With HSE06, we obtain for OsP4 (space group C2221) (on the lattice of FeP4) a theoretical minimum direct band gap of 1.872 eV. As measured, unstrained OsP4 (h, triclinic, P-1) has a band gap of 0.6 eV (powder, 450 to 500 K, thermal gap, twice the resistivity activation energy, resistivity vs temperature).